Task: estimate the r2SCAN + spin-orbit coupling result for free holes in Cu2HgSnTe3S (space group Cm) (remark: The undoped crystal's own electrons and holes change the coefficient by 10 μV/K or more up to 10²⁰ per cm³ at 300 K, up to 10²⁰ at 600 K and up to 10²⁰ at 900 K, and the second set's often at heavier doping and lower temperature too. Those values, of which some even have their sign reversed, hang on the overlap, and on giving electrons and holes the same relaxation time. r2SCAN can close a real gap. HSE06 gives these bands a gap of 0.25 eV).
Answer: maximum power factor per unit relaxation time (PF/τ) at 300 K 7.2 ×10¹⁰ W/(m K² s), maximum power factor per unit relaxation time (PF/τ) at 600 K 26 ×10¹⁰ W/(m K² s) and maximum power factor per unit relaxation time (PF/τ) at 900 K 45 ×10¹⁰ W/(m K² s)

Q: What does r2SCAN + spin-orbit coupling give for holes in HoB4 (space group P4/mbm) (remark: The undoped crystal's own electrons and holes change the coefficient by 10 μV/K or more up to 10²¹ per cm³ at 300 K, up to 10²¹ at 600 K and up to 10²¹ at 900 K, and the second set's often at heavier doping and lower temperature too. Those values hang on the overlap, and on giving electrons and holes the same relaxation time. r2SCAN can close a real gap)?
A: The maximum power factor per unit relaxation time (PF/τ) at 300 K is 0.11 ×10¹⁰ W/(m K² s), the maximum power factor per unit relaxation time (PF/τ) at 600 K is 0.93 ×10¹⁰ W/(m K² s) and the maximum power factor per unit relaxation time (PF/τ) at 900 K is 2.6 ×10¹⁰ W/(m K² s).